DFT results

(101)-oriented Nb1 Rh1 surface (space group P4/mmm), slab thickness = 4.6 Å | WC (remark: doubtful: the cells may differ in a second way, such as a distortion that only some of them made, so their differences needn't come from the stated change) | near-Fermi-level density of states (DOS, window half-width ≈ 0.2 eV): 1.284 states/eV per atom
(010)-oriented Rh1 Sc3 surface (space group Pnma), slab thickness = 8.4 Å | HSE12s | workfunction: 3.02 eV
Ag1 Au1 Hf1 (space group P4/nmm), Ni_Au center, site fraction 1/8 | LDA (remark: doubtful: it includes the strain energy of another functional's geometry) | substitutional energy: 0.75 eV
Nb6PtAl (space group Pm-3) | PET-OMat-S (machine-learned potential) | formation energy from the elements: -0.31 eV atom⁻¹
Ca2PdAl3 (space group P63/mmc), (10-10) surface, 4.8 Å film | PET-OMAD-S (machine-learned potential) | specific surface energy: 0.85 J m-2
zircon-type scandium vanadate | HSE06 | G_H: 47.14 GPa | E_Hill: 128.9 GPa | c11: 271.0 GPa | c12: 83.03 GPa | c13: 110.4 GPa | c33: 317.8 GPa
Be2 S1 Se4 Zn3 (space group I-4m2), neutral Zn_S center, 50 atoms per supercell | HSE06 | avg. 1NN radial relaxation around the defect (+ outward, − inward): 0.235 Å | max. displacement of host atoms: 0.274 Å
Cu9 Pd2 Pt1 (space group P4/mmm) | HSE06 | near-Fermi-level density of states (DOS, window half-width ≈ 0.4 eV): 0.244 states/eV per atom